Simulation summary

PbSi5Ge6 (space group P3m1) by PET-OMat-S (machine-learned potential) (remark: without LO-TO splitting) → top zone-centre optical mode 453 cm^-1
tetragonal CuSnSb2 (space group I-42d) by DFT-r2SCAN (remark: without LO-TO splitting) → top zone-centre optical mode 204 cm^-1